Compound & Space group & Method & Mean distance from Zn to its 4 nearest neighbours [Å] & Mean distance from Mg to its 4 nearest neighbours [Å] \\
\hline
MgO12Si4Zn3 & C2, monoclinic & r2SCAN & 1.938 & 1.928 \\